{"formula": "AgZn2GaO4", "sg": "I-42m", "case": "neutral Ag vacancy, 32-atom cell", "xc": "r2SCAN", "mean radial shift ⟨Δr⟩ of the defect's first neighbours (negative if inward) [Å]": -0.048, "max. displacement of host atoms [Å]": 0.079}
{"formula": "KCa2O6I", "sg": "R3", "case": "neutral Ca vacancy (site 1 of 2), 40-atom cell", "xc": "r2SCAN", "mean radial shift ⟨Δr⟩ of the defect's first neighbours (negative if inward) [Å]": 0.145, "max. displacement of host atoms [Å]": 0.457}
{"formula": "TiNb", "sg": "I4/mmm", "case": "neutral Ti-on-Nb antisite (site 2 of 2), 32-atom cell", "xc": "r2SCAN", "mean radial shift ⟨Δr⟩ of the defect's first neighbours (negative if inward) [Å]": 0.066, "max. displacement of host atoms [Å]": 0.137}
{"formula": "Zr4TaNb3N8", "sg": "Amm2", "case": "neutral vacant N site (Va(N)) (next to 1 Nb, 1 Ta and 4 Zr), 32-atom host supercell", "xc": "r2SCAN", "mean radial shift ⟨Δr⟩ of the defect's first neighbours (negative if inward) [Å]": 0.019, "max. displacement of host atoms [Å]": 0.075}
{"formula": "Nb2IrRh", "sg": "P4/mmm", "case": "neutral Nb-on-Ir antisite, 32-atom cell", "xc": "r2SCAN", "mean radial shift ⟨Δr⟩ of the defect's first neighbours (negative if inward) [Å]": 0.078, "max. displacement of host atoms [Å]": 0.250}
{"formula": "SrLa2P", "sg": "Cm", "case": "neutral Sr vacancy, 36-atom cell", "xc": "r2SCAN", "mean radial shift ⟨Δr⟩ of the defect's first neighbours (negative if inward) [Å]": -0.018, "max. displacement of host atoms [Å]": 0.047}
{"formula": "Cd5HgS4Se2", "sg": "P3m1", "case": "neutral vacant S site (Va(S)) (site 4 of 4), 36-atom host supercell", "xc": "r2SCAN", "mean radial shift ⟨Δr⟩ of the defect's first neighbours (negative if inward) [Å]": -0.375, "max. displacement of host atoms [Å]": 0.821}
{"formula": "Sc4InAl2N7", "sg": "Cm", "case": "neutral Sc vacancy (site 2 of 4), 42-atom cell", "xc": "r2SCAN", "mean radial shift ⟨Δr⟩ of the defect's first neighbours (negative if inward) [Å]": 0.138, "max. displacement of host atoms [Å]": 0.217}
{"formula": "NbWSi3C5", "sg": "P3m1", "case": "neutral vacant Si site (Va(Si)) (site 3 of 3), 40-atom host supercell", "xc": "r2SCAN", "mean radial shift ⟨Δr⟩ of the defect's first neighbours (negative if inward) [Å]": 0.214, "max. displacement of host atoms [Å]": 0.231}
{"formula": "ordered W0.0625Mo0.9375", "sg": "Cmmm", "case": "neutral vacant Mo site (Va(Mo)) (site 1 of 7), 32-atom host supercell", "xc": "r2SCAN", "mean radial shift ⟨Δr⟩ of the defect's first neighbours (negative if inward) [Å]": -0.017, "max. displacement of host atoms [Å]": 0.029}
{"formula": "KLaGeSe4", "sg": "P21", "case": "neutral Ge-on-Se antisite (site 1 of 4), 28-atom cell", "xc": "r2SCAN", "mean radial shift ⟨Δr⟩ of the defect's first neighbours (negative if inward) [Å]": -0.146, "max. displacement of host atoms [Å]": 0.271}
{"formula": "RbK2SbBr6", "sg": "R3", "case": "neutral vacant K site (Va(K)) (site 1 of 2), 40-atom host supercell", "xc": "r2SCAN", "mean radial shift ⟨Δr⟩ of the defect's first neighbours (negative if inward) [Å]": 0.180, "max. displacement of host atoms [Å]": 0.495}
{"formula": "LiYS2", "sg": "I41/amd", "case": "neutral Li on the Y site (Li(Y)), 32-atom host supercell", "xc": "r2SCAN", "mean radial shift ⟨Δr⟩ of the defect's first neighbours (negative if inward) [Å]": 0.004, "max. displacement of host atoms [Å]": 0.224}
{"formula": "WTi2SiC4", "sg": "Pm", "case": "neutral vacant C site (Va(C)) (next to 2 Si and 2 W), 32-atom host supercell", "xc": "r2SCAN", "mean radial shift ⟨Δr⟩ of the defect's first neighbours (negative if inward) [Å]": 0.000, "max. displacement of host atoms [Å]": 0.236}
{"formula": "ScPtAg", "sg": "P4/nmm", "case": "neutral vacant Ag site (Va(Ag)), 24-atom host supercell", "xc": "r2SCAN", "mean radial shift ⟨Δr⟩ of the defect's first neighbours (negative if inward) [Å]": -0.059, "max. displacement of host atoms [Å]": 0.151}
{"formula": "ordered Sc0.875Ga0.125N", "sg": "C2/m", "case": "neutral Ga on the Sc site (Ga(Sc)) (site 2 of 4), 32-atom host supercell", "xc": "r2SCAN", "mean radial shift ⟨Δr⟩ of the defect's first neighbours (negative if inward) [Å]": -0.030, "max. displacement of host atoms [Å]": 0.088}
{"formula": "MgPd5Te", "sg": "P4/mmm", "case": "neutral Te vacancy, 28-atom cell", "xc": "r2SCAN", "mean radial shift ⟨Δr⟩ of the defect's first neighbours (negative if inward) [Å]": -0.101, "max. displacement of host atoms [Å]": 0.106}
{"formula": "Y2IrNi3", "sg": "R-3m", "case": "neutral vacant Ni site (Va(Ni)), 24-atom host supercell", "xc": "r2SCAN", "mean radial shift ⟨Δr⟩ of the defect's first neighbours (negative if inward) [Å]": 0.039, "max. displacement of host atoms [Å]": 0.076}
{"formula": "Ca5GaGe2", "sg": "I4/mcm", "case": "neutral Ge-on-Ga antisite, 32-atom cell", "xc": "r2SCAN", "mean radial shift ⟨Δr⟩ of the defect's first neighbours (negative if inward) [Å]": -0.036, "max. displacement of host atoms [Å]": 0.046}
{"formula": "Cs2Sb", "sg": "Pnma", "case": "neutral vacant Sb site (Va(Sb)) (11-fold site), 48-atom host supercell", "xc": "r2SCAN", "mean radial shift ⟨Δr⟩ of the defect's first neighbours (negative if inward) [Å]": -0.016, "max. displacement of host atoms [Å]": 0.671}
{"formula": "Ti4TaNb3C8", "sg": "C2/m", "case": "neutral vacant Nb site (Va(Nb)) (site 1 of 2), 48-atom host supercell", "xc": "r2SCAN", "mean radial shift ⟨Δr⟩ of the defect's first neighbours (negative if inward) [Å]": 0.063, "max. displacement of host atoms [Å]": 0.087}
{"formula": "Li2BaSiTe4", "sg": "I-42m", "case": "neutral Li on the Si site (Li(Si)), 32-atom host supercell", "xc": "r2SCAN", "mean radial shift ⟨Δr⟩ of the defect's first neighbours (negative if inward) [Å]": 0.186, "max. displacement of host atoms [Å]": 0.186}
{"formula": "RuCuAl4", "sg": "I4/mmm", "case": "neutral vacant Al site (Va(Al)), 24-atom host supercell", "xc": "r2SCAN", "mean radial shift ⟨Δr⟩ of the defect's first neighbours (negative if inward) [Å]": -0.054, "max. displacement of host atoms [Å]": 0.143}
{"formula": "SrRuSi3", "sg": "I4mm", "case": "neutral Ru vacancy, 25-atom cell", "xc": "r2SCAN", "mean radial shift ⟨Δr⟩ of the defect's first neighbours (negative if inward) [Å]": 0.179, "max. displacement of host atoms [Å]": 0.466}
{"formula": "InGa6P2As5", "sg": "Cm", "case": "neutral As on the Ga site (As(Ga)) (site 1 of 6), 28-atom host supercell", "xc": "r2SCAN", "mean radial shift ⟨Δr⟩ of the defect's first neighbours (negative if inward) [Å]": 0.137, "max. displacement of host atoms [Å]": 0.165}
{"formula": "Sc2TaRh9", "sg": "P4/mmm", "case": "neutral vacant Rh site (Va(Rh)) (site 4 of 4), 48-atom host supercell", "xc": "r2SCAN", "mean radial shift ⟨Δr⟩ of the defect's first neighbours (negative if inward) [Å]": -0.025, "max. displacement of host atoms [Å]": 0.102}
{"formula": "Al2SnO5", "sg": "Cmcm", "case": "neutral vacant Sn site (Va(Sn)), 48-atom host supercell", "xc": "HSE06", "mean radial shift ⟨Δr⟩ of the defect's first neighbours (negative if inward) [Å]": 0.094, "max. displacement of host atoms [Å]": 0.193}
{"formula": "ordered Cd0.75Zn0.25O", "sg": "Cmmm", "case": "neutral Zn on the Cd site (Zn(Cd)) (site 1 of 2), 32-atom host supercell", "xc": "r2SCAN", "mean radial shift ⟨Δr⟩ of the defect's first neighbours (negative if inward) [Å]": -0.150, "max. displacement of host atoms [Å]": 0.272}
{"formula": "La5Ir2Sb", "sg": "Fmmm", "case": "neutral vacant La site (Va(La)) (3-fold site), 32-atom host supercell", "xc": "r2SCAN", "mean radial shift ⟨Δr⟩ of the defect's first neighbours (negative if inward) [Å]": 0.174, "max. displacement of host atoms [Å]": 0.951}
{"formula": "Pt5S2Se3Te5", "sg": "P3m1", "case": "neutral Se on the Pt site (Se(Pt)) (site 2 of 5), 60-atom host supercell", "xc": "r²SCAN+D3(BJ)", "mean radial shift ⟨Δr⟩ of the defect's first neighbours (negative if inward) [Å]": 0.161, "max. displacement of host atoms [Å]": 0.214}
{"formula": "LaSnSe", "sg": "I4/mmm", "case": "neutral Se on the Sn site (Se(Sn)), 30-atom host supercell", "xc": "r2SCAN", "mean radial shift ⟨Δr⟩ of the defect's first neighbours (negative if inward) [Å]": 0.028, "max. displacement of host atoms [Å]": 0.057}
{"formula": "PbSn2HgTe4", "sg": "P2/m", "case": "neutral Pb on the Hg site (Pb(Hg)), 32-atom host supercell", "xc": "r2SCAN", "mean radial shift ⟨Δr⟩ of the defect's first neighbours (negative if inward) [Å]": 0.061, "max. displacement of host atoms [Å]": 0.126}